Calculated properties

We ran diffusion Monte Carlo on cohesion (with LDA's fixed nodes) on K2BaF4 (space group I4_1/amd) and found that its DMC cohesive energy is 4.391 eV per atom.
We ran diffusion Monte Carlo on cohesion (with LDA's fixed nodes) on Zr3SiO8 (space group I-42m) and found that its DMC cohesive energy is 7.32 eV per atom.
When Sr2ZnN2 (space group I4/mmm) is calculated with diffusion Monte Carlo on cohesion (with LDA's fixed nodes), the DMC cohesive energy is 3.38 eV per atom.
When Rb2K2OI2 (space group I4/mmm) is calculated with diffusion Monte Carlo on cohesion (with LDA's fixed nodes), the DMC cohesive energy is 2.80 eV per atom.
When AgCd2AlTe4 (space group I-42m) is calculated with diffusion Monte Carlo on cohesion (with LDA's fixed nodes), the DMC cohesive energy is 2.69 eV per atom.
When Mg2PN3 (space group Cmc2_1) is calculated with diffusion Monte Carlo on cohesion (with LDA's fixed nodes), the DMC cohesive energy is 4.61 eV per atom.
When ScSe5 (space group P-1) is calculated with diffusion Monte Carlo on cohesion (with LDA's fixed nodes), the DMC cohesive energy is 3.41 eV per atom.
We ran diffusion Monte Carlo on cohesion (with LDA's fixed nodes) on C4H2O3Cl2 (space group P-1) and found that its DMC cohesive energy is 4.75 eV per atom.
We ran diffusion Monte Carlo on cohesion (with LDA's fixed nodes) on Y3ScO6 (space group R-3) and found that its DMC cohesive energy is 7.306 eV per atom.
We ran diffusion Monte Carlo on cohesion (with LDA's fixed nodes) on P (space group P63/mmc) and found that its DMC cohesive energy is 3.24 eV per atom. When P (red) is measured, the cohesive energy is 332.2 kJ/mol (atomization enthalpy at 298 K).
We ran diffusion Monte Carlo on cohesion (with LDA's fixed nodes) on CaMg3O4 (space group Cmmm) and found that its DMC cohesive energy is 5.14 eV per atom.
When BaSr5O6 (space group C2/m) is calculated with diffusion Monte Carlo on cohesion (with LDA's fixed nodes), the DMC cohesive energy is 5.19 eV per atom.